compound	space group	functional	result
rhombohedral Ra2AsI	R-3m, No. 166	PET-MAD-S 1.6 (machine-learned potential)	modulus of rigidity (Hill average) 8.17 GPa; VRH-averaged elastic modulus E 21.56 GPa; second-order elastic constant C11 36.54 GPa; second-order elastic constant C12 11.00 GPa; second-order elastic constant C13 15.19 GPa; second-order elastic constant C33 24.50 GPa
orthorhombic Zn2Sr4LaBa3	Amm2, No. 38	SevenNet-l3i5 (machine-learned potential)	modulus of rigidity (Hill average) 8.09 GPa; VRH-averaged elastic modulus E 20.25 GPa; highest Γ-point phonon frequency of the simulation cell 113.2 cm⁻¹; mixing enthalpy with respect to I4/mmm Ba2Sr2Zn and I4/mmm La2Sr2Zn 17.06 meV/atom; Poisson's ratio from the Hill-averaged bulk and shear moduli 0.252; longitudinal wave velocity of the polycrystalline aggregate 2.569 km/s
monoclinic In2ZnAg4	C2/m, No. 12	MACE-MPA-0 (machine-learned potential)	modulus of rigidity (Hill average) 16.17 GPa; VRH-averaged elastic modulus E 44.49 GPa; Poisson's ratio from the Hill-averaged bulk and shear moduli 0.375; longitudinal wave velocity of the polycrystalline aggregate 3.074 km/s; isotropic aggregate V_S 1.373 km/s; θ_D^el 169.7 K
rhombohedral NiRu5	R32, No. 155	PET-OMat-S (machine-learned potential)	modulus of rigidity (Hill average) 139.4 GPa; VRH-averaged elastic modulus E 358.7 GPa; second-order elastic constant C11 476.6 GPa; second-order elastic constant C12 181.5 GPa; second-order elastic constant C13 171.0 GPa; second-order elastic constant C33 523.8 GPa